Calculated properties

When Sn-doped monoclinic ZrO2 (P21/c) with 3.12% of cation sites substituted (unstressed, disorder represented by a single Zr31SnO64 quasirandom cell) is calculated with HSE06, the mean static k value at fixed strain is 19.3, the minimum principal static dielectric constant (clamped, constant strain) is 16.1, the middle principal static relative permittivity at fixed strain is 19.9 and the largest principal low-frequency dielectric constant, clamped (fixed strain) is 21.7. When Ba-alloyed rock-salt MgO containing 4 Ba in place of Mg per 16 formula units (monodomain at 0 K and constant strain, one unstressed quasi-random configuration, SG P1, pseudocubic lattice parameters a ≤ b ≤ c) is calculated with r2SCAN+rVV10 with PBEsol's Born charges and ε∞ (remark: this method missed its lab check; the rock-salt cell is probably only metastable; the rock-salt cell is partly reconstructed; r2SCAN+rVV10 misses the rise in permittivity seen in real (Be,Mg)O films), the average total (electronic + ionic) dielectric constant is 14.6, the static ε_r (E ∥ a) is 17.2, the b-axis static dielectric constant is 12.5 and the zero-frequency relative permittivity for E ∥ c is 14.3. We ran LDA on monoclinic (P21/c) HfO2 with Pb on 3.12% of the cation sites and compensating vacancies on 1.56% of the O sites (stress-free, one quasi-random Hf31PbO63 cell) and found that its mean static k value at fixed strain is 18.1, its minimum principal static dielectric constant (clamped, constant strain) is 14.9, its middle principal static relative permittivity at fixed strain is 18.9 and its largest principal low-frequency dielectric constant, clamped (fixed strain) is 20.4. We ran HSE06 on polar orthorhombic (Pca21) ZrO2 with Lu on 12.5% of the cation sites and compensating vacancies on 3.12% of the O sites (stress-free, one quasi-random Zr28Lu4O62 cell) (remark: the polar phase is strongly distorted) and found that its mean static k value at fixed strain is 28.1, its ε_aa(0) at fixed strain, a being the long axis is 21.9, its ε_22(0), electronic plus ionic, at fixed strain is 26.5 and its clamped static relative permittivity along the polar axis c is 35.9. When sulfur-alloyed rutile TiO2 containing 1 S in place of O per 8 formula units (stress-free, space group Cm, the ideal rutile cell's axes a ≤ b, single domain at 0 K and fixed strain) is calculated with r2SCAN+rVV10 with PBEsol's Born charges and ε∞ (remark: this method missed its lab check; the cell is polar, so this may be a frozen ferroelectric's response; undoped rutile TiO2 comes out much too soft), the average total (electronic + ionic) dielectric constant is 79.8, the static ε_r (E ∥ a) is 69.2, the b-axis static dielectric constant is 66.5 and the zero-frequency relative permittivity for E ∥ c is 104. When perovskite SrTiO3 with 1 La for Sr and 1 Li for Sr in 4 formula units (lowest arrangement found, stress-free, space group Cm, pseudocubic axes a ≤ b ≤ c, single domain at 0 K and fixed strain) is calculated with r2SCAN+rVV10 with PBEsol's Born charges and ε∞ (remark: this method missed its lab check; the cell is polar, so this may be a frozen ferroelectric's response; omits the quantum motion that keeps real SrTiO3 non-polar), the average total (electronic + ionic) dielectric constant is 57.1, the static ε_r (E ∥ a) is 80.2, the b-axis static dielectric constant is 53.4 and the zero-frequency relative permittivity for E ∥ c is 37.6. When HfO2:(La,Ta) in the polar Pca2₁ phase, on 6.25% and 6.25% of cation sites respectively ((001) film, biaxial strain ε = -2%, one quasi-random cation arrangement in a Hf28La2Ta2O64 cell) is calculated with r2SCAN (remark: not checked against measurements), the mean static k value at fixed strain is 21.9, the ε_⊥ (static, normal to the film plane, fixed strain) is 23.1, the direction-averaged optical permittivity is 4.78, the ε_aa(0) at fixed strain, a being the long axis is 19.3, the ε_22(0), electronic plus ionic, at fixed strain is 23.4 and the clamped static relative permittivity along the polar axis c is 23.1. When ZrO2, polar orthorhombic Pca21 structure, O sublattice 3.12% vacant with no charge compensation ((111) film, biaxial misfit strain +2%, Zr32O62 computational cell) is calculated with PBEsol (remark: not checked against measurements), the mean static k value at fixed strain is 28.9, the ε_⊥ (static, normal to the film plane, fixed strain) is 27.6, the direction-averaged optical permittivity is 6.10, the ε_aa(0) at fixed strain, a being the long axis is 24.3, the ε_22(0), electronic plus ionic, at fixed strain is 31.2 and the clamped static relative permittivity along the polar axis c is 31.0. When P42/nmc-phase Hf0.5Zr0.5O2 whose cation sites are 3.12% Ba and whose O sites are 1.56% vacant, the vacancies compensating the dopant (epitaxially strained to the (111) plane of the polar phase at -1% biaxial strain, in its own lowest-energy orientation, single Zr16Hf15BaO63 SQS) is calculated with PBEsol (remark: the same calculation in r2SCAN+rVV10 missed its lab check; the tetragonal cell is distorted, and is tetragonal only on average), the mean static k value at fixed strain is 30.7, the static permittivity normal to the film at fixed strain, with its fourfold axis at about 55° to the film's normal is 31.6, the minimum principal static dielectric constant (clamped, constant strain) is 28.0, the middle principal static relative permittivity at fixed strain is 31.3 and the largest principal low-frequency dielectric constant, clamped (fixed strain) is 32.9. When P42/nmc-phase ZrO2 whose cation sites are 3.12% Sr and whose O sites are 1.56% vacant, the vacancies compensating the dopant (epitaxially strained to the (111) plane of the polar phase at -3% biaxial strain, in its own lowest-energy orientation, single Zr31SrO63 SQS) is calculated with r2SCAN (remark: the same calculation in r2SCAN+rVV10 missed its lab check; the tetragonal cell is distorted, and is tetragonal only on average; linear only in small fields), the mean static k value at fixed strain is 37.7, the static permittivity normal to the film at fixed strain, with its fourfold axis at about 55° to the film's normal is 49.9, the minimum principal static dielectric constant (clamped, constant strain) is 18.4, the middle principal static relative permittivity at fixed strain is 31.9 and the largest principal low-frequency dielectric constant, clamped (fixed strain) is 62.9. We ran LDA on P42/nmc-phase ZrO2 whose cation sites are 12.5% Gd and whose O sites are 3.12% vacant, the vacancies compensating the dopant (epitaxially strained to the (111) plane of the polar phase at -2% biaxial strain, in its own lowest-energy orientation, single Zr28Gd4O62 SQS) (remark: the same calculation in r2SCAN+rVV10 missed its lab check) and found that its mean static k value at fixed strain is 32.8, its static permittivity normal to the film at fixed strain, with its fourfold axis at about 55° to the film's normal is 35.1, its minimum principal static dielectric constant (clamped, constant strain) is 25.7, its middle principal static relative permittivity at fixed strain is 35.3 and its largest principal low-frequency dielectric constant, clamped (fixed strain) is 37.6. When Hf0.5Zr0.5O2, tetragonal, S.G. P42/nmc, 6.25% of cation sites occupied by Si (epitaxially strained to the (001) plane of the polar phase at -3% biaxial strain, in its own lowest-energy orientation, single Hf15Zr15Si2O64 SQS) is calculated with LDA (remark: the same calculation in r2SCAN+rVV10 missed its lab check; the tetragonal cell is distorted, and is tetragonal only on average), the mean static k value at fixed strain is 27.4, the mechanically clamped static dielectric constant in the film's thickness direction, with the fourfold axis in that direction is 19.4, the minimum principal static dielectric constant (clamped, constant strain) is 19.1, the middle principal static relative permittivity at fixed strain is 27.3 and the largest principal low-frequency dielectric constant, clamped (fixed strain) is 35.8. We ran PBEsol on Hf0.25Zr0.75O2 (Pca2₁) doped with Ce at 6.25% of the cation sublattice (unstressed, disorder represented by a single Zr23Hf7Ce2O64 quasirandom cell) and found that its mean static k value at fixed strain is 26.7, its ε_aa(0) at fixed strain, a being the long axis is 23.1, its ε_22(0), electronic plus ionic, at fixed strain is 28.9 and its clamped static relative permittivity along the polar axis c is 28.1. When tetragonal (P42/nmc) Hf0.5Zr0.5O2 with Y on 6.25% of the cation sites and compensating vacancies on 1.56% of the O sites (clamped to the polar phase's (001) plane at +1% biaxial strain, in its own lowest orientation, one quasi-random Hf15Zr15Y2O63 cell) is calculated with r2SCAN (remark: the same calculation in r2SCAN+rVV10 missed its lab check; the tetragonal cell is distorted, and is tetragonal only on average), the mean static k value at fixed strain is 38.6, the static ε^S_33 in the film frame, with the fourfold axis in the film plane is 44.8, the minimum principal static dielectric constant (clamped, constant strain) is 20.4, the middle principal static relative permittivity at fixed strain is 34.3 and the largest principal low-frequency dielectric constant, clamped (fixed strain) is 61.3. We ran LDA on monoclinic (P21/c) ZrO2 with Mg on 9.38% of the cation sites and compensating vacancies on 4.69% of the O sites (stress-free, one quasi-random Zr29Mg3O61 cell) and found that its mean static k value at fixed strain is 18.2, its minimum principal static dielectric constant (clamped, constant strain) is 16.1, its middle principal static relative permittivity at fixed strain is 18.4 and its largest principal low-frequency dielectric constant, clamped (fixed strain) is 20.2. We ran LDA on monoclinic (P21/c) ZrO2 where Gd and Ga occupy 6.25% and 6.25% of the cation sites and compensating vacancies occupy 3.12% of the O sites (unstressed, disorder represented by a single Zr28Gd2Ga2O62 quasirandom cell) and found that its mean static k value at fixed strain is 19.9, its minimum principal static dielectric constant (clamped, constant strain) is 17.1, its middle principal static relative permittivity at fixed strain is 20.9 and its largest principal low-frequency dielectric constant, clamped (fixed strain) is 21.8. We ran PBEsol on a SrHfO3-based perovskite alloy with 1 Y on the Hf sublattice and 1 F on the O sublattice per 8 formula units (stress-free P1 cell, most stable ordering found, pseudocubic frame with a ≤ b ≤ c, single-domain state at 0 K, strain held fixed) (remark: the same calculation in r2SCAN+rVV10 missed its lab check) and found that its average total (electronic + ionic) dielectric constant is 29.0, its static ε_r (E ∥ a) is 32.4, its b-axis static dielectric constant is 27.1 and its zero-frequency relative permittivity for E ∥ c is 27.5. When anatase TiO2:Zn,Ta (2 Zn and 4 Ta at Ti sites, 12-formula-unit cell) (most stable of the configurations tested, unstressed P-1 structure, axes as in ideal anatase with a ≤ b, single-domain constant-strain values at 0 K) is calculated with r2SCAN+rVV10 with PBEsol's Born charges and ε∞ (remark: this method missed its lab check), the average total (electronic + ionic) dielectric constant is 33.7, the static ε_r (E ∥ a) is 42.3, the b-axis static dielectric constant is 37.1 and the zero-frequency relative permittivity for E ∥ c is 21.8. We ran r2SCAN on polar Pca2₁ HfO2 containing Y on 6.25% of cation sites together with compensating O-site vacancies on 1.56% of O sites ((111) film, biaxial strain ε = -1%, one quasi-random cation arrangement in a Hf30Y2O63 cell) (remark: not checked against measurements) and found that its mean static k value at fixed strain is 21.0, its ε_⊥ (static, normal to the film plane, fixed strain) is 21.5, its direction-averaged optical permittivity is 4.65, its ε_aa(0) at fixed strain, a being the long axis is 18.6, its ε_22(0), electronic plus ionic, at fixed strain is 22.3 and its clamped static relative permittivity along the polar axis c is 22.0. We ran LDA on polar orthorhombic (Pca21) HfO2 with Ca on 6.25% of the cation sites and Mo on 6.25% of the cation sites (stress-free, one quasi-random Hf28Ca2Mo2O64 cell) and found that its mean static k value at fixed strain is 23.2, its ε_aa(0) at fixed strain, a being the long axis is 20.8, its ε_22(0), electronic plus ionic, at fixed strain is 25.6 and its clamped static relative permittivity along the polar axis c is 23.3. When Ge-doped monoclinic ZrO2 (P21/c) with 12.5% of cation sites substituted (unstressed, disorder represented by a single Zr28Ge4O64 quasirandom cell) is calculated with r2SCAN (remark: the monoclinic phase is strongly distorted), the mean static k value at fixed strain is 20.6, the minimum principal static dielectric constant (clamped, constant strain) is 16.7, the middle principal static relative permittivity at fixed strain is 21.5 and the largest principal low-frequency dielectric constant, clamped (fixed strain) is 23.6. When HfO2 (Pca2₁) doped with Ce at 6.25% of the cation sublattice ((001) film, biaxial strain ε = 0%, one quasi-random cation arrangement in a Hf30Ce2O64 cell) is calculated with LDA (remark: not checked against measurements), the mean static k value at fixed strain is 22.4, the ε_⊥ (static, normal to the film plane, fixed strain) is 22.6, the direction-averaged optical permittivity is 5.34, the ε_aa(0) at fixed strain, a being the long axis is 20.0, the ε_22(0), electronic plus ionic, at fixed strain is 24.5 and the clamped static relative permittivity along the polar axis c is 22.6. We ran r2SCAN on tetragonal (P42/nmc) HfO2 with Ca on 3.12% of the cation sites and Nb on 6.25% of the cation sites (stress-free, one quasi-random Hf29Nb2CaO64 cell) (remark: the same calculation in r2SCAN+rVV10 missed its lab check; the tetragonal cell is distorted, and is tetragonal only on average) and found that its mean static k value at fixed strain is 29.8, its minimum principal static dielectric constant (clamped, constant strain) is 22.3, its middle principal static relative permittivity at fixed strain is 32.5 and its largest principal low-frequency dielectric constant, clamped (fixed strain) is 34.6. We ran PBEsol on Be-alloyed rock-salt MgO containing 1 Be in place of Mg per 16 formula units ((001) film at +1% biaxial strain, space group Cm, pseudocubic axes a ≤ b, single domain at 0 K and fixed strain) (remark: the same calculation in r2SCAN+rVV10 missed its lab check; r2SCAN+rVV10 misses the rise in permittivity seen in real (Be,Mg)O films) and found that its average total (electronic + ionic) dielectric constant is 10.8, its total (electronic + ionic) out-of-plane dielectric constant is 9.70, its static ε_r (E ∥ a) is 11.4, its b-axis static dielectric constant is 11.4 and its zero-frequency relative permittivity for E ∥ c is 9.70.